Calculated properties

Zn5Au [P21/m], biaxially strained by -0.75% in the (010) plane by DFT (LDA) -> density of states within about 0.4 eV of the Fermi level 0.256 states/eV per atom
Nb4CrOsB4 [P4/m] by MACE-MPA-0 (machine-learned potential) -> bulk modulus 314 GPa